First-principles data

compound & space group & method & remark & excess enthalpy over a mechanical mixture of Cm CsK3Se6 and Cm CsK3S6 [meV atom⁻¹] \\
\hline
ordered Cs0.5K1.5Se0.5S2.5 & Cm, No. 8 & optB88-vdW & doubtful: it includes the strain energy of another functional's geometry & -2.359 \\